DFT results

We ran r2SCAN on monoclinic La2Pd6Cu [C2/m] and found that its L* is 76, its a* is 0.00, its CIELAB b* is 2 and its C* is 2.
We ran r2SCAN on orthorhombic YGe [Cmcm] (remark: metallic, and in good metals electrons carry most of the heat) and found that its B/G is 1.44, its longitudinal sound velocity vL is 5.20 km s⁻¹, its transverse speed of sound is 3.12 km s⁻¹, its average elastic wave velocity vm is 3.45 km s⁻¹, its θ_Debye is 362 K and its κ_min is 0.79 W/m-K.
When orthorhombic Ba2Te2Se5 [Imma] is calculated with r2SCAN+rVV10, the mean Ba Bader volume is 30.2 Å3, the mean Te Bader volume is 28.1 Å3 and the mean Se Bader volume is 36.1 Å3.
When CaCu5-type LaCu5 is calculated with r2SCAN, the second-order elastic constant C11 is 146 GPa, the second-order elastic constant C12 is 84.9 GPa, the second-order elastic constant C13 is 88.6 GPa, the second-order elastic constant C33 is 158 GPa and the second-order elastic constant C44 is 30.2 GPa.
We ran r2SCAN on tetragonal Y3In [I4/mmm] and found that its free-carrier plasma frequency is 1.28 eV, its root mean square (RMS) electron velocity on the Fermi surface is 1.71 ×10⁵ m/s, its product of electrical resistivity ρ and carrier mean free path λ is 59.9 ×10⁻¹⁶ Ω m², its min. plasma freq. is 1.26 eV, its largest principal value of ωp is 1.30 eV and its ρλ product along the best axis is 57.1 ×10⁻¹⁶ Ω m².
When monoclinic SrTaF7 [P2_1/m] is calculated with r2SCAN, the second-order elastic constant C44 is 32.8 GPa, the second-order elastic constant C55 is 39.1 GPa, the second-order elastic constant C66 is 28.4 GPa, the second-order elastic constant C15 is -5.4 GPa, the second-order elastic constant C25 is -0.8 GPa and the second-order elastic constant C35 is 12.9 GPa.
We ran r2SCAN+rVV10 on orthorhombic MnRhBi3 [Cmmm] and found that its normalized volume derivative of the magnetic moment, (V/M)(dM/dV) is 0.20 and its K is 39.8 GPa.
When orthorhombic Mg6In5Al [Immm] is calculated with r2SCAN, the ε1 at 633 nm is -30 and the imaginary part of the dielectric constant at a wavelength of 633 nm is 36.
We ran r2SCAN on tetragonal Ta8Co [I4/mmm] and found that its spectral extent of optical hyperbolicity is 0.00 eV and its avg. Im ε_inter for λ from 800 to 2500 nm is 50.
We ran r2SCAN on monoclinic Sr2RhH7 [C2/c] and found that its heat of formation is -0.62 eV atom⁻¹.
When YFe2GeSi [I4mm] is calculated with r2SCAN, the second-order elastic constant C11 is 184 GPa, the second-order elastic constant C12 is 99.0 GPa, the second-order elastic constant C13 is 74.5 GPa, the second-order elastic constant C33 is 220 GPa, the second-order elastic constant C44 is 69.1 GPa and the second-order elastic constant C66 is 92.2 GPa.
When La8Co2Rh3 [C2/m] is calculated with r2SCAN, the Fermi-level density of states is 0.53 per eV per atom.
When tetragonal Ti5CrRu4 [P4/mmm] is calculated with r2SCAN, the ε1 at 633 nm is 23 and the imaginary part of the dielectric constant at a wavelength of 633 nm is 35.
We ran r2SCAN on rhombohedral Fe6Co [R-3] and found that its heat of formation is -0.06 eV atom⁻¹.
When trigonal RbAlW2O8 [P-3m1] is calculated with r2SCAN, the Vzz at the Rb nucleus is -3.66 ×10²¹ V/m², the EFG asymmetry (Rb) is 0.00, the modulus of the rubidium nuclear quadrupole coupling e²Qq/h is 11.8 MHz, the max. NQR freq. (Rb) is 5.91 MHz, the Vzz at the Al nucleus is -0.048 ×10²¹ V/m² and the EFG asymmetry (Al) is 0.00.
When orthorhombic Tl2SeS2 [Cmc2_1] is calculated with r2SCAN+rVV10, the atomic volume is 26.9 Å^3/atom.
When orthorhombic CsHg2F8 [Immm] is calculated with r2SCAN, the mean net atomic charge of Cs from Bader analysis is 0.96 e, the mean net atomic charge of Hg from Bader analysis is 1.74 e and the mean net atomic charge of F from Bader analysis is -0.56 e.
When K2LaBiS4 [P2/m] is calculated with r2SCAN+SOC, the r2SCAN gap with SOC is 1.96 eV.
When tetragonal CrTiWO6 [P4_2nm] is calculated with r2SCAN+U, the mean net atomic charge of Cr from Bader analysis is 1.93 e, the mean net atomic charge of Ti from Bader analysis is 2.42 e, the mean net atomic charge of W from Bader analysis is 2.92 e and the mean net atomic charge of O from Bader analysis is -1.21 e.
When trigonal CsU(AsO4)2 [P-3m1] is calculated with r2SCAN+U, the total magnetic moment per atom is 0.00 μB/atom.
When monoclinic BaAlBO4 [Cm] is calculated with r2SCAN, the Ba 5p orbital occupancy per atom is 5.9, the mean energy of the filled barium 5p states measured from the valence band edge is -10.60 eV, the Al 3p orbital occupancy per atom is 0.8, the mean energy of the filled aluminum 3p states measured from the valence band edge is -3.87 eV, the B 2p orbital occupancy per atom is 1.0 and the mean energy of the filled boron 2p states measured from the valence band edge is -5.18 eV.
We ran r2SCAN on orthorhombic PdAg3 [Pmmn] and found that its ε1 at 633 nm is -6.1 and its imaginary part of the dielectric constant at a wavelength of 633 nm is 9.4.
We ran r2SCAN on monoclinic Ca4PtZn [C2/c] and found that its free-carrier plasma frequency is 2.86 eV, its root mean square (RMS) electron velocity on the Fermi surface is 3.79 ×10⁵ m/s, its product of electrical resistivity ρ and carrier mean free path λ is 24.9 ×10⁻¹⁶ Ω m², its min. plasma freq. is 2.51 eV, its largest principal value of ωp is 3.19 eV and its ρλ product along the best axis is 20.8 ×10⁻¹⁶ Ω m².
We ran r2SCAN+rVV10 shifted to the HSE06 gap on rhombohedral C21H15BiO6 [R3] and found that its index of refraction at 589 nm for light polarized perpendicular to the c-axis is 1.99 and its nc(589 nm) is 1.78.